Compound & Symmetry & Theory & Formation energy [eV/atom] & experimental value \\
\hline
CsNaSnSi5As4P2 & P21/m & r²SCAN & -0.28 & - \\
In31MoO32 & P4mm & r2SCANh & -1.53 & - \\
Ag2CdSnTe3S & Cm & r2SCAN+rVV10 & -0.26 & - \\
ordered In0.5Al0.5N & Pna2_1 & r²SCAN & -0.86 & - \\
Mo5As2P4 & P-6m2 & r²SCAN & -0.56 & - \\
ScZr11N16 & Pm & r²SCAN & -1.69 & - \\
Sr5Bi2O2 & Ima2 & r²SCAN & -1.94 & - \\
WO3 & P6cc & r²SCAN & -2.31 & WO3 (P21/c): formation enthalpy = -201.4 kcal/mol \\
BiZnF7 & Pmma & r2SCAN+rVV10 & -2.19 & - \\
orthorhombic CoTe2 & Pnnm & r2SCAN+rVV10 & -0.19 & formation enthalpy = -19.5 kcal/mol (measured at 603-723 K, corrected to 298 K with estimated heat capacity change, emf cell) \\
VO(AsO4)·2H2O & Pc & r2SCAN+D4 & -1.50 & - \\
BaReO4 & Cmcm & r²SCAN & -2.32 & - \\
Y7HfW7SiO32 & P1 & r2SCAN+U & -2.92 & - \\
AlP6N11 & C2/m & r2SCAN+rVV10 & -0.65 & - \\
Sc23Ga7Sn2O48 & P1 & HSE & -3.16 & - \\
Ti7V2Sn2C8 & P3m1 & r²SCAN & -0.78 & - \\